Simulation summary

* the gas-phase protolysis Hf(NH2)3F + NH3 → Hf(NH2)4 + HF: collision-limit rate theory on CCSD(T)//ωB97X-D3(BJ) (remark: the same calculation in ωB97M-V missed its lab check on rates; no saddle was found, and the real rate may be far lower) log10 of an upper bound on the high-pressure-limit rate coefficient in cm³ molecule⁻¹ s⁻¹ at 100 °C -25.7, log10 of an upper bound on the high-pressure-limit rate coefficient in cm³ molecule⁻¹ s⁻¹ at 200 °C -22.2, log10 of an upper bound on the high-pressure-limit rate coefficient in cm³ molecule⁻¹ s⁻¹ at 300 °C -19.9, log10 of an upper bound on the high-pressure-limit rate coefficient in cm³ molecule⁻¹ s⁻¹ at 400 °C -18.2
* the gas-phase protolysis Cu(hfac)(vtms) + H2O2 → Cu(vtms)(OOH) + Hhfac, Hhfac: hexafluoroacetylacetone (enol), hfac: hexafluoroacetylacetonate, vtms: vinyltrimethylsilane, SiC5H12: collision-limit rate theory on PW6B95-D3(BJ)//ωB97X-D3(BJ) (remark: the same calculation in ωB97M-V missed its lab check on rates; no saddle was found, and the real rate may be far lower) log10 of an upper bound on the high-pressure-limit rate coefficient in cm³ molecule⁻¹ s⁻¹ at 100 °C -24.8, log10 of an upper bound on the high-pressure-limit rate coefficient in cm³ molecule⁻¹ s⁻¹ at 200 °C -21.1, log10 of an upper bound on the high-pressure-limit rate coefficient in cm³ molecule⁻¹ s⁻¹ at 300 °C -18.7, log10 of an upper bound on the high-pressure-limit rate coefficient in cm³ molecule⁻¹ s⁻¹ at 400 °C -17.0